First-principles data

Ir₄Nb₅Zn (space group P4/mmm, No. 123), neutral Ir vacancy (site 2 of 2), 40-atom cell
functional: r2SCAN
mean radial displacement of the defect's first coordination shell (positive outward): -0.014 Å
maximum host-atom displacement: 0.076 Å

Ag₂Ga₆La₄PdPt₇ (space group I4̄2m, No. 121)
functional: PET-OMat-S (machine-learned potential)
Voigt–Reuss–Hill shear modulus: 21.43 GPa
Hill Young's modulus EH: 60.17 GPa
ω_max(Γ) of the simulation cell: 238.0 1/cm
mixing enthalpy with respect to P4̄m2 La₂Pd₄AgGa₃ and P4̄m2 La₂Pt₄AgGa₃: -6.292 meV per atom
ν_VRH: 0.404
aggregate compressional wave velocity VP: 3.484 km/s

AgAu₃Sn (space group C2/c, No. 15), (0 1 0) slab, 14.8 Å film
functional: PBEsol
density of states within about 0.2 eV of the Fermi energy: 0.287 states/eV per atom

Hf2Ti2Al3 (space group Cmmm)
functional: HSE06
computed band gap Eg: 0.00 eV

Mo₂NbSe₄Te₂, neutral Mo vacancy (next to 6 Se) in a sheet, 27-atom cell, from the pure elements
functional: WC
remark: doubtful: it includes the strain energy of another functional's geometry
formation enthalpy: 4.38 eV

tin selenide (space group I4/m, No. 87), (1 0 0) slab, 11.4 Å film
functional: r2SCAN
surface energy σ: 0.07 J m⁻²

Pd3Au3Cu2 (space group Immm), (100) surface, 9.8 Å film
functional: HSE06
computed band gap Eg: 0.00 eV

Mg3HgSe2Te2 (space group Amm2)
functional: MACE-MPA-0 (machine-learned potential)
average volume per atom: 31.5 A^3/atom

InSn₂Y₂ (space group P4/mbm, No. 127), (1 0 0) slab, 3.9 Å film
functional: PBEsol
electron work function: 4.39 eV

ordered InSe₀.₅S₀.₅ (space group Pmn2₁, No. 31)
functional: r2SCAN
average volume per atom: 26.3 A^3/atom

zirconium monotelluride (space group P6̄m2, No. 187), Te-site Cl, 1 in 18
functional: r2SCAN+D3(BJ)-ATM+SOC
density of states within about 0.4 eV of the Fermi energy: 0.345 states/eV per atom

MgSn4ZnO6 (space group Cm), sheet, 2 layers
functional: LDA
average electron effective mass: 0.96 m₀